Calculated properties

We ran GAM on a Sb atom occupying a Te lattice site (next to 4 Cd) in trigonal Cd5MgS4Te2 (space group P3m1, trigonal) (substituted fraction x = 1/8) (remark: doubtful: the moment doesn't fit the electron count, so bands are partly filled on this k-mesh) and found that its total magnetization of the cell is 0.575 μ_B and its largest local magnetic moment (spin contribution) is 0.122 μ_B.

We ran PBEsol on Lu substituting for Sc in Sc3O (space group R-3c) (1 in 24) and found that its substitutional energy is 0.23 eV.

We ran r2SCAN on the (100) surface of W2B3 (space group Imm2) (12.1 Å film) and found that its density of states N(E) averaged over approximately EF ± 0.2 eV is 0.242 states/eV per atom.

When the (110) face of tetragonal Cr4Mo (space group I4/m, tetragonal) (9.1 Å thick layer) is calculated with PBEsol, the density of states N(E) averaged over approximately EF ± 0.2 eV is 0.853 states/eV per atom.

We ran AM05 on the (100) surface of InAl4P5 (space group I-4) (17.5 Å film) and found that its VBM depth below vacuum is 4.95 eV.

When orthorhombic Ti3Ge (space group Cmcm, orthorhombic) is calculated with HSE12s, the density of states N(E) averaged over approximately EF ± 0.2 eV is 0.479 states/eV per atom.

When a W atom occupying a Nb lattice site (site 1 of 2) in trigonal Mo3NbN4 (space group P3m1, trigonal) (with 25% tungsten) is calculated with r2SCAN, the unit-cell parameter a is 2.860 Å, the unit-cell parameter c is 22.93 Å, the mean distance between the dopant and its 6 nearest neighbours is 2.126 Å and the per-atom volume change ΔV/V0 is -0.436 %.

When the (001) surface of Rh4Co (space group C2/m) (5.6 Å film) is calculated with SOGGA (remark: doubtful), the workfunction is 4.92 eV.

We ran r²SCAN+rVV10 on the (110) face of tetragonal Co4RuZr5 (space group P4/mmm, tetragonal) (4.5 Å thick layer) (remark: doubtful) and found that its spin polarization P close to the Fermi level is -24.27 %.

We ran HISS on Cl substituting for C in Ti2AlC MAX phase (space group P63/mmc) (1 in 8) and found that its density of states N(E) averaged over approximately EF ± 0.4 eV is 0.324 states/eV per atom.

When the (010) face of orthorhombic YbNi (space group Pnma, orthorhombic) (5.8 Å thick layer) is calculated with HISS+SOC (remark: doubtful: the gap is so narrow that the bands may be crossed or inverted), the calculated bandgap energy is 0.11 eV.

We ran r2SCAN on BaPdCuSi (space group R3m) and found that its density of states N(E) averaged over approximately EF ± 0.4 eV is 0.438 states/eV per atom.